Calculated properties

surface-hydroxylated (-111)-oriented monoclinic HfO2 carrying 2.3 terminally bound and 2.3 bridged OH per nm², reaction O-H* + Hf(NEtMe)4 → O-Hf(NEtMe)3* + HNEtMe (Hf(NEtMe)4 = tetrakis(ethylmethylamido)hafnium), at a gas pressure of 10 Pa, in a 1.31 nm² simulation cell | transition-state theory on r2SCAN+rVV10 (remark: this method missed its lab check on sticking probabilities) | log10(net TOF / s⁻¹) at 150 °C, without competing reactions: 4.1 | log10(net TOF / s⁻¹) at 250 °C, without competing reactions: 4.1 | log10(net TOF / s⁻¹) at 350 °C, without competing reactions: 4.0 | log10(net TOF / s⁻¹) at 450 °C, without competing reactions: 4.0
bare Ru(0001) surface, bis(cyclopentadienyl)dimethylhafnium adsorbed on a full inhibitor layer of butanal (bound by butanal → C4H7O* + ½ H2; 3.8 per nm²), less one molecule per cell,, 1.57 nm² surface unit cell | r2SCAN+rVV10 (remark: not checked against measurements; the inhibitors move aside, over an unknown barrier) | energy of molecular adsorption, with negative values meaning bound: -1.02 eV
dried a-SiO2 with strained, exposed Si sites and 1.4 free OH/nm², reaction Ru(EtCp)2 → RuC14H17* + H* (Ru(EtCp)2 = bis(ethylcyclopentadienyl)ruthenium) at a full inhibitor layer of aniline (bound by aniline → C6H6N* + H*; 1.4 per nm²), at a gas pressure of 10 Pa, in a 1.45 nm² simulation cell | transition-state theory on ωB97M-V//r2SCAN+rVV10 (remark: not checked against measurements; one patch of a glass that a learned potential made; the slab has a lower form; with estimated vibrations) | Arrhenius parameter Ea for the rate constant from the adsorbed state at 250 °C: 2.66 eV | common logarithm of the forward reaction rate coefficient (per second, from the adsorbed state) at 250 °C: -14.6 | log10 of the back-reaction rate constant in s⁻¹ at 250 °C: 0.8 | log10 of forward reaction events per site per second at 250 °C, disregarding the reverse reaction: -19.3
O-covered TiN(111) (1 ML O in the sites the next N layer would occupy), 1/3 of the O carrying H, reaction O-H* + Hf(MeCp)2Me2 → O-Hf(MeCp)Me2* + MeCpH (Hf(MeCp)2Me2 = dimethylbis(methylcyclopentadienyl)hafnium), at a gas pressure of 10 Pa, in a 1.62 nm² simulation cell | transition-state theory on rev-vdW-DF2//r2SCAN+rVV10 (remark: this method missed its lab check on sticking probabilities; a higher saddle may lie on the way; an unconfirmed saddle; with estimated vibrations) | log10(net TOF / s⁻¹) at 150 °C, without competing reactions: -9.5 | log10(net TOF / s⁻¹) at 250 °C, without competing reactions: -8.0 | log10(net TOF / s⁻¹) at 350 °C, without competing reactions: -6.9 | log10(net TOF / s⁻¹) at 450 °C, without competing reactions: -6.2
bare W(110) surface, bis(ethylbenzene)molybdenum adsorbed on a full inhibitor layer of butanethiol (bound by BuSH → C4H9S* + ½ H2; 6.1 per nm²), at a gas pressure of 10 Pa, in a 1.48 nm² simulation cell | transition-state theory on rev-vdW-DF2//r2SCAN+rVV10 (remark: not checked against measurements; a structure isn't fully relaxed; with estimated vibrations) | log10 of the equilibrium site occupancy (fraction of sites) by the intact molecule at 250 °C, neglecting reactions: -10.7
bare Cu(111) surface, reaction HfCp2Me2 → HfC11H13* + CH3* (HfCp2Me2 = bis(cyclopentadienyl)dimethylhafnium) at a full inhibitor layer of aniline (bound by aniline → C6H6N* + ½ H2; 5.4 per nm²), 1.48 nm² surface unit cell | rev-vdW-DF2//r2SCAN+rVV10 (remark: not checked against measurements; a surface atom is drawn up, over an unknown barrier; the top may be a constrained point on the way into the layer) | ETS − E(separated reactants): 3.81 eV | ΔETS, inhibited minus uninhibited surface, each at its best site: 3.75 eV
amorphous Al2O3 with 7.2 F per nm², reaction F* + Hf(NEtMe)4 → NEtMe* + HfF(NEtMe)3 (Hf(NEtMe)4 = tetrakis(ethylmethylamido)hafnium), 2.22 nm² cell | r2SCAN+rVV10 (remark: not checked against measurements; one patch of a glass that a learned potential made; the slab has a lower form) | reaction energy from the separated reactants to the adsorbed products: -1.43 eV | ΔE_rxn (separated reactants → separated products): -0.27 eV | energy cost of desorbing the volatile by-product: 1.16 eV
bare Si0.5Ge0.5(100), with buckled dimers (p(2×2)), reaction Si3H8 → SiH2(SiH3)* + SiH3*, 1.22 nm² cell | HSE06-D3(BJ)//r2SCAN+rVV10 (remark: r2SCAN+rVV10 missed its lab check on barriers; a higher saddle may lie on the way; a lower path may exist; an unconfirmed saddle; one random arrangement of the alloy) | activation barrier relative to the adsorbed state: 0.31 eV | ETS − E(separated reactants): -0.71 eV
hydroxylated ZrO2(-111) in the monoclinic phase, with 4.5 bridging OH/nm², reaction O-H* + Zr(NMe2)4 → O-Zr(NMe2)3* + HNMe2 (Zr(NMe2)4 = tetrakis(dimethylamido)zirconium) at a full inhibitor layer of acetylacetone (enol) (bound by Hacac + OH* → C5H7O2* + H2O; 3.0 per nm²), 1.33 nm² surface unit cell | r2SCAN+rVV10 (remark: the inhibitors move aside, over an unknown barrier) | H–N distance of the forming or breaking bond in the activated complex: 1.04 Å | Zr–O distance of the forming or breaking bond in the activated complex: 2.83 Å | O–H distance of the forming or breaking bond in the activated complex: 1.78 Å | Zr–N distance of the forming or breaking bond in the activated complex: 2.24 Å
bare Mo(110) surface, reaction AlCl3 → AlCl* + Cl* + Cl* at a full inhibitor layer of aniline (bound by aniline → C6H6N* + ½ H2; 2.6 per nm²), less one molecule per cell,, 1.54 nm² surface unit cell | r2SCAN+rVV10 (remark: not checked against measurements) | ETS − E(separated reactants): -2.92 eV | activation barrier relative to the adsorbed state: 0.39 eV | reaction energy from the separated reactants to the adsorbed products: -3.14 eV